Computed values

* Sc2MgPd4Al (R-3m): r²SCAN dNN(Sc–Pd) 2.70 Å, dNN(Pd–Al) 2.71 Å, dNN(Mg–Pd) 2.79 Å
* Sc2AlB2 (#65): r²SCAN NN B–B separation 1.79 Å, dNN(Sc–B) 2.48 Å, dNN(Al–B) 2.52 Å
* ScGaTe2 (#166): r2SCAN+rVV10 dNN(Sc–Te) 2.94 Å, dNN(Ga–Te) 3.12 Å
* La5AgIn4 (P4/mmm): r²SCAN dNN(La–Ag) 3.32 Å, dNN(La–In) 3.40 Å
* Cs2KMo3F12 (#166): r2SCAN+U dNN(Mo–F) 2.02 Å, dNN(K–F) 2.70 Å, dNN(Cs–F) 2.94 Å
* Pr2GeI2 (P-3m1): r2SCAN+rVV10 dNN(Pr–Ge) 3.02 Å, dNN(Pr–I) 3.26 Å
* K2Sc2Bi2Se (#139): r2SCAN+rVV10 dNN(Sc–Se) 2.54 Å, dNN(Sc–Bi) 3.20 Å, dNN(K–Se) 3.23 Å
* La7CoBr12 (#148): r2SCAN+rVV10 dNN(La–Co) 2.78 Å, dNN(La–Br) 3.03 Å